DFT results

Calculations on Sr3SeO6 (R-3) with HSE06+BSE yield a binding energy of the lowest direct exciton of 1.532 eV and a refractive index at 589 nm with excitons of 1.958.